Simulation summary

- CuCaAs [P-6m2, #187]: PBEsol+U electronic density of states near the Fermi level (within about 0.4 eV) 0.219 states/eV per atom
- MoZrTi2Se7Te [Pm, #6]: r2SCAN electronic density of states near the Fermi level (within about 0.4 eV) 0.460 states/eV per atom
- Zr2Nb2CN [P4mm], neutral Zr vacancy (next to 1 N), 24-atom cell: BEEF-vdW electronic density of states near the Fermi level (within about 0.4 eV) 0.777 states/eV per atom
- Zn3Pd [C2/m, #12], neutral N_{i} defect, 32-atom supercell: HISS electronic density of states near the Fermi level (within about 0.4 eV) 0.212 states/eV per atom
- Ru3CoMn2Ca3P6 [F222, #22]: SOGGA11 electronic density of states near the Fermi level (within about 0.4 eV) 0.569 states/eV per atom
- AlAu5Mg4 [P4/mmm, #123], neutral Vac_{Al} defect, 40-atom supercell: PBEsol electronic density of states near the Fermi level (within about 0.4 eV) 0.271 states/eV per atom
- Ti3LaO7 [P21/m, #11]: PBEsol (remark: doubtful: the average over energy may be far from the value at the Fermi level itself, and can even change the other way) electronic density of states near the Fermi level (within about 0.4 eV) 0.281 states/eV per atom
- TaSi2 [P3112, #151], Re_{Si} defect, 1-in-18 replacement: OFR2 electronic density of states near the Fermi level (within about 0.4 eV) 0.359 states/eV per atom